First-principles data

Calculations on Li replacing Mg in Mg₃V₂O₈ (space group R-3m) with r²SCAN with HSE06 band edges (remark: further charges may be stable) yield an acceptor ionization energy (0/-1) of 1.02 eV and a (0/-1) level's depth below the conduction band minimum of 3.96 eV.
Calculations on AuSbS2 (space group P-1) with r²SCAN+rVV10 yield an exfoliation energy of 20.2 meV/Å², an exfoliation energy per atom of 120 meV/atom, a monolayer ionization energy of 5.34 eV and a monolayer electron affinity of 3.11 eV.
Calculations on the (100) surface of holmium orthoferrite (HoFeO₃) (2 O termination above Ho, from the bulk band edges) with r²SCAN+U (remark: 4f levels left out) yield an ionization energy of 6.3 eV.
With r2SCAN meta-GGA, we obtain for a neutral missing Ba atom in BaAg₅In (space group Pnma) (Ba-rich limit) a ΔEf without atomic relaxation of 3.17 eV and a change in total magnetic moment of 0.0 μ_B.
Calculations on an Y₃Mg₃AgAu₂(0001) slab (space group P-62m) (Y₃Ag termination above Mg₃Au₂) with r2SCAN meta-GGA yield an E_vac − EF of 3.1 eV.
Calculations on a HfZr₂Si₂(100) slab (space group P4/mbm) (Hf termination above Si) with r2SCAN meta-GGA yield an E_vac − EF of 3.4 eV.
Calculations on a Mg₃PdAu₂Ga₃(11-21) slab (space group P-62m) (half a layer of Pd termination above 2 Au) with r2SCAN meta-GGA yield an E_vac − EF of 4.0 eV.
With r²SCAN with HSE06 band edges, we obtain for Cl replacing O in Bi₂O₂(SeO₄) (space group Ccce) (Wyckoff site 8h, x = 0.25, y = 0, z = 0.01, in equilibrium with the competing phases the compound would decompose into) a formation energy (EF = Eg/2) of 2.40 eV.
Calculations on Sn vacancy in BaAg2SnSeS3 (space group P1) (in the growth that favours it most) with r²SCAN+rVV10 with HSE06 band edges (remark: further charges may be stable) yield a formation energy (EF = Eg/2) of 0.95 eV.
Calculations on a Zr₃AuIn₂(100) slab (space group P4/mmm) (half a layer of AuIn₂ termination above 3 Zr) with r2SCAN meta-GGA yield a directionally averaged tensile surface stress of 0.8 N/m.
Calculations on an YPd₃S₄(100) slab (space group Pm-3n) (half a layer of YPd₂ termination above PdS₄) with r2SCAN meta-GGA yield a directionally averaged tensile surface stress of -0.4 N/m.
With r²SCAN with HSE06 band edges, we obtain for Al replacing Mg in Bi₆MgO₈(SO₄)₂ (space group C2) a (+1/0) level relative to the valence band maximum of 3.79 eV, a donor ionization energy (+1/0) of 0.51 eV, an acceptor ionization energy (0/-1) of 3.92 eV and a (0/-1) level's depth below the conduction band minimum of 0.38 eV.